r²SCAN run on cubic Os2 Y1(111) surface (Fd-3m, cubic), different surface termination finished: surface energy = 2.24 J/m2
r²SCAN with spin-orbit coupling run on trigonal As1 S1 Se1 (P3_121, trigonal) finished: spin splitting at the valence edge in r2SCAN = 5 meV, spin splitting at the conduction edge in r2SCAN = 20 meV, Rashba coefficient of the conduction edge in r2SCAN = 0.14 eV Å, share of the conduction edge's spins on one axis in r2SCAN = 39 %, overall share of the conduction edge's spins on one axis in r2SCAN = 39 %
r²SCAN run on cubic Al1 O6 Ta1 Yb2 (Fm-3m, cubic) finished: volume = 11.3 Å³/atom
an optimally tuned hybrid (PBE-based, with a spin-orbit correction) run on BZT (barium zinc tantalate) finished: computed excess of the least direct gap over the band gap, by the optimally tuned hybrid = 0.11 eV
r²SCAN run on orthorhombic Fe2 K1 O4 Rb1 (C222_1, orthorhombic) finished: density = 3.75 g/cm³, energy above competing phases = 7 meV/atom, cohesive energy = 4.57 eV/atom
r²SCAN run on skutterudite LaRu4P12 finished: energy of formation = -0.77 eV/atom
r²SCAN run on cubic Mn1 Ni4 Zr1 (F-43m, cubic) finished: volume = 12.8 Å³/atom
r²SCAN run on tetragonal Fe1 La1 Si1 (P4/nmm, tetragonal) finished: bulk modulus = 63 GPa
r²SCAN run on marcasite sodium superoxide finished: computed least direct gap = 0.79 eV
r²SCAN+rVV10 run on NeTl2Ca3O4 (P-3m1) finished: energy of formation = -2.17 eV/atom
r²SCAN run on CuBS2 (C222) finished: net moment = 0.00 μB/atom
r²SCAN+rVV10 run on hexagonal Mo1 Te1 (P6_3/m, hexagonal) finished: volume = 27.2 Å³/atom
HSE run on orthorhombic Bi1 Ir1 Se3 (Pnma, orthorhombic) finished: computed least direct gap = 1.60 eV
a learned potential (on structures that it relaxed and DFT didn't) run on monoclinic C1 N1 V3 (C2/m, monoclinic), ion: N, by: vacancy, directions: 1 finished: migration barrier for N by vacancies, by a learned potential = 3.01 eV
r²SCAN run on tetragonal Ce2 In8 Pt1 (P4/mmm, tetragonal) finished: energy of formation = -0.59 eV/atom
HSEsol run on tetragonal Be1 Cl4 Li2 (I-42m, tetragonal) finished: volume = 21.3 Å³/atom
r²SCAN run on monoclinic CaV2O6 (calcium metavanadate) (Cm, monoclinic), spin-paired calculation finished: energy of formation = -2.76 eV/atom; vs measured: CaV2O6 (C2/m): formation enthalpy -2329.3 kJ/mol, or -2.6824 eV/atom (single crystal, 298 K)
r²SCAN run on monoclinic Sr2FeWO6 (strontium iron tungstate) (P2_1/c, monoclinic) finished: energy of formation = -2.67 eV/atom
GGA-PBE run on orthorhombic Al1 Lu1 Si1 (Cmcm, orthorhombic) finished: energy of formation = -0.58 eV/atom
HSE run on orthorhombic Cl1 F2 Rb1 Sn1 (Cmc2_1, orthorhombic) finished: computed least direct gap = 5.08 eV, density = 3.21 g/cm³, energy above competing phases = 3 meV/atom
r²SCAN+rVV10 run on orthorhombic Ba1 Cu1 Se3 Y1 (Cmcm, orthorhombic) finished: shear modulus = 29 GPa, Young's modulus = 73 GPa
r²SCAN run on orthorhombic Li2HfO3 (lithium hafnate) (Immm, orthorhombic) finished: volume = 9.8 Å³/atom
GGA-PBE run on Fe7Pt (Im-3m) finished: volume = 12.4 Å³/atom
r²SCAN+rVV10 run on tetragonal Fe1 K1 N1 (P4/nmm, tetragonal) finished: volume = 19.7 Å³/atom
r²SCAN run on monoclinic B1 Co1 O3 (C2/c, monoclinic) finished: bulk modulus = 288 GPa
r²SCAN run on orthorhombic Cr1 Cs2 Li3 Te4 (Ibam, orthorhombic) finished: net moment = 0.30 μB/atom
r²SCAN run on Tl4Cu2Fe4O9 (C2) finished: energy of formation = -1.20 eV/atom
r²SCAN run on NiAs-type PtSn finished: net moment = 0.00 μB/atom
HSE run on trigonal Bi1 O6 Ra2 Ta1 (P3m1, trigonal) finished: computed band gap = 4.54 eV
r²SCAN run on orthorhombic La4 O4 Se2 Te1 (Amm2, orthorhombic) finished: density = 6.18 g/cm³, energy above competing phases = 25 meV/atom, cohesive energy = 6.19 eV/atom
GGA-PBE run on tetragonal Ga1 Pd3 (I4/mcm, tetragonal) finished: energy of formation = -0.48 eV/atom
r²SCAN+U+rVV10 run on trigonal As1 Ca2 Cl5 Mn2 (P-3m1, trigonal) finished: volume = 26.3 Å³/atom